Simulation summary

gaseous RhH(CO)2, name: dicarbonylhydridorhodium by G0W0@ωB97X-D3(BJ)//ωB97X-D3(BJ) (remark: not checked against measurements) -> ionisation energy of occupied level 1, counted from the highest, degenerate levels grouped 8.0 eV, ionisation energy of occupied level 2, counted from the highest, degenerate levels grouped 8.7 eV, ionisation energy of occupied level 3, counted from the highest, degenerate levels grouped 9.2 eV, ionisation energy of occupied level 4, counted from the highest, degenerate levels grouped 9.9 eV, ionisation energy of occupied level 5, counted from the highest, degenerate levels grouped 12.3 eV, ionisation energy of occupied level 6, counted from the highest, degenerate levels grouped 14.6 eV
Ni(CH2CHCH2)2 on Ni/Si-terminated NiSi(111) at an initial Ni adatom coverage of 7.8 × 10¹⁴ cm⁻², 1.16 nm² cell by optB88-vdW//rev-vdW-DF2 (remark: the same calculation in rev-vdW-DF2 missed its lab check on clean surfaces; an adsorbed state may be short-lived) -> energy of adsorption (negative = exothermic) -3.84 eV
the reaction Mo(cyclo[CCHCHCHCHCH])* → Mo* + cyclo[CCHCHCHCHCH]* on Mo(110) by harmonic transition-state theory on RPBE//rev-vdW-DF2 (remark: an adsorbate's ring lies on the surface, and has nearly left its metal) -> base-10 logarithm of the forward reaction rate constant in s⁻¹ at 200 °C 7.4, base-10 logarithm of the forward reaction rate constant in s⁻¹ at 300 °C 8.4, base-10 logarithm of the forward reaction rate constant in s⁻¹ at 400 °C 9.1
reaction IrCp(CO)2* → IrCp(CO)* + CO* on Ir(211) precovered with 1.6 (Cp) per nm², 1.82 nm² cell by harmonic transition-state theory on optB88-vdW//rev-vdW-DF2 (remark: the same calculation in rev-vdW-DF2 missed its lab check on clean surfaces' barriers; may be too fast, as any rise to the separated fragments isn't counted) -> base-10 logarithm of the forward reaction rate constant in s⁻¹ at 200 °C 12.6, base-10 logarithm of the forward reaction rate constant in s⁻¹ at 300 °C 12.7, base-10 logarithm of the forward reaction rate constant in s⁻¹ at 400 °C 12.7, common logarithm of the reaction probability per surface collision from the gas phase at 300 °C, layer blocking not included 0.0
clean (001) facet of m-HfO2, etch step *HfCl2 + HCl(g) → *HfCl2-Cl + H (on 1 O), where Cl is shared with Hf (HCl splitting its H-Cl bond; once the site has reacted with 2 HCl), 1.06 nm² cell by HSE06-D3(BJ)//r2SCAN+rVV10 (remark: not checked against measurements; the surface is metastable, as it has a lower form) -> ΔE from the separated reactants to the product -1.09 eV
reaction H2O* + O* → 2 OH* on Si-terminated NbSi2(10-12) precovered with 13.7 O per nm², 1.53 nm² cell by optB88-vdW//rev-vdW-DF2 (remark: the same calculation in rev-vdW-DF2 missed its lab check on clean surfaces' barriers; the surface itself rearranges; the layer rearranges into a lower form than its reference; the layer rearranges into a higher form than its reference, and a lower one may exist; the layer has a lower arrangement that the search missed; may include a further rebuilding of the surface; the barrier may be too low, as DFT didn't follow the whole path) -> ΔE‡ from the separately adsorbed reactants 0.05 eV
In-Zn-O in the amorphous phase (In:Zn at. ratio 1:3), Zn atom (bonded to 4 O; 3.60 Å from the defect) at interstitial H (charge +1; as a hydroxyl; nearest metals Zn at 2.4 Å, Zn at 2.5 Å, In at 2.6 Å, In at 2.7 Å and In at 2.7 Å) by HSE06 on r2SCAN geometries (remark: such values missed their lab check; a learned potential made the glass) -> nuclear quadrupole coupling constant C_Q of ⁶⁷Zn 20.3 MHz
aqueous oxidation of the Si-Si bond of SiH(OH)-SiH2 in the ring SiH(OH)(SiH2)5 (a cluster model of amorphous silicon) by peracetic acid, 3 further explicit waters, etchant at 1 mol/L, multistep oxidation by ωB97M-V/SMD//B3LYP-D4 (remark: this method missed its lab check) -> electronic energy of the reactant complex relative to the isolated reactants -43.5 kJ mol⁻¹, electronic energy ΔE of transition state 1 (2 hydrogen transfers and Si–O bond formation) referenced to the free reactants 4.9 kJ mol⁻¹, Eel(adduct intermediate) − Eel(separated reactants) 0.5 kJ mol⁻¹, electronic energy of the second transition state relative to the separated reactants (Si-O forms, Si-Si breaks and O-O breaks) 14.5 kJ/mol, electronic energy of the product complex relative to the isolated reactants -567.0 kJ mol⁻¹